First-principles data

[SevenNet-l3i5 (machine-learned potential)] SnPbCd2Br4I4 (P-1, #2) (remark: doubtful: it includes the strain energy of another functional's geometry): heat of formation = -0.81 eV/atom
[DFT (r2SCAN)] CdGePAs (Cc): heat of formation = -0.16 eV/atom
[DFT (r2SCAN)] Co2Pt2Ni5 (C2/m, #12): heat of formation = -0.07 eV/atom
[DFT (r2SCAN)] Ba4Ga (I4/m, #87): heat of formation = -0.21 eV/atom
[DFT (PBEsol)] CsK2Cl3 (Immm, #71): heat of formation = -1.99 eV/atom
[PBEsol+D3(BJ)] K4Si2AsP3 (Cm): heat of formation = -0.54 eV/atom
[r2SCAN+SOC] In2Ga5P3Sb4 (R3m, #160): heat of formation = -0.28 eV/atom
[SG4] InSnBi (F-43m, #216) (remark: doubtful: it includes the strain energy of another functional's geometry): heat of formation = 0.09 eV/atom